First-principles data

r²SCAN+rVV10 gives a 5-atom W cluster on α-cristobalite SiO2(101) with 4.9 NH2 per nm² (remark: the surface is metastable, as it has a lower form; this method missed its lab check; reactions weren't searched for, so a lower one may exist) a ΔE (surface-bond-breaking vs lowest-energy intact configuration) of -1.72 eV. r²SCAN+rVV10 predicts that a cluster of 6 Ir atoms on Si(111) with each top Si atom bonded to one CH3 (remark: this method missed its lab check; reactions weren't searched for, so a lower one may exist) has a ΔE (surface-bond-breaking vs lowest-energy intact configuration) of -3.36 eV.